With one-shot HSE06 on r2SCAN+rVV10 orbitals and geometries, we obtain for a substrate-free HfO2 film with a thickness of 6 cation layers, cut parallel to the (010) plane of the polar Pca21 crystal (polar axis ∥ c, double-sided NH3 adsorption at 1 per 26 Å² per face) (remark: not checked against measurements; sensitive to the arrangement of H; the k-mesh can miss a band edge) an electron affinity (from the bulk band edge, mean of both faces) of 0.20 eV. With one-shot HSE06 on r2SCAN+rVV10 orbitals and geometries, we obtain for a substrate-free ZrO2 film with a thickness of 6 cation layers, cut parallel to the (010) plane of the polar Pca21 crystal (polar axis ∥ c, double-sided NH3 adsorption at 2 per 27 Å² per face) (remark: not checked against measurements; the lowest empty level may be a vacuum state; sensitive to the arrangement of H; the k-mesh can miss a band edge) an electron affinity (mean of both faces) of 0.57 eV and a calculated band gap (counting any surface states) of 4.78 eV. With HSE06 on r2SCAN+rVV10 geometries, we obtain for a free-standing (011) film of 8 cation layers cut from monoclinic (P21/c) Hf0.5Zr0.5O2 (Hf and Zr in alternate planes, with 1 × (O added as a peroxide) on each face per 38 Å² cell) (remark: not checked against measurements; the k-mesh can miss a band edge) an electron affinity (from the bulk band edge, face with the higher vacuum level) of 3.01 eV and an electron affinity (from the bulk band edge, face with the lower vacuum level) of 2.85 eV. With r2SCAN+rVV10, we obtain for a suspended 8-cation-layer-thick TiO2 membrane cut parallel to the (100) plane of anatase (I41/amd) (2×1 cell of area 72 Å², 3 O added to each side in a peroxo configuration) (remark: not checked against measurements; the k-mesh can miss a band edge) an electron affinity (from the bulk band edge, mean of both faces) of 5.10 eV. With r2SCAN+rVV10, we obtain for a P42/mnm bct AlN (100) film, free-standing, 6 cation layers (2×1 slab supercell, top and bottom each binding 3 H2O per 33 Å² cell, (hkl) in the 5.3 × 5.3 × 3.1 Å setting) (remark: not checked against measurements; sensitive to the arrangement of H; the k-mesh can miss a band edge) an electron affinity (from the bulk band edge, mean of both faces) of 0.98 eV. With one-shot HSE06 on r2SCAN+rVV10 orbitals and geometries, we obtain for a P-3m1 hexagonal La2O3 (0001) film, free-standing, 6 cation layers (bare surfaces, 2 × 2 lateral supercell, indices for lattice parameters 3.9, 3.9 and 6.1 Å) (remark: not checked against measurements; the k-mesh can miss a band edge) an electron affinity (from the bulk band edge, mean of both faces) of 0.90 eV. Calculations on the 6-cation-layer α-Al2O3(11-20) slab (corundum, R-3c) in vacuum (1 oxygen per 36 Å² of each face exchanged for 2 chlorine apiece, indices for lattice parameters 4.8, 4.8 and 13.0 Å) with one-shot HSE06 on r2SCAN+rVV10 orbitals and geometries (remark: not checked against measurements; the k-mesh can miss a band edge) yield an electron affinity (from the bulk band edge, mean of both faces) of 1.02 eV.